## tetragonal ordered AgGa₀.₅Al₀.₅Te₂ in I4̄, No. 82
r²SCAN+rVV10 results
total magnetic moment per atom: 0.00 μ_B/atom